Calculated properties

* RhAl in Pm-3m, dissolved Ag, Δμi ≤ 0 and vacancy E_f ≥ 0 as the only bounds on the rich limits, no limits from other compounds: RPBE on r²SCAN geometries (remark: the same calculation in r2SCAN missed its lab check; this route is in doubt) equilibrium Ea for Rh-vacancy-assisted diffusion from the ground-state site, Rh-rich 6.71 eV, Q (V_Rh mechanism, equilibrium, Al-rich, from the most stable site) 2.94 eV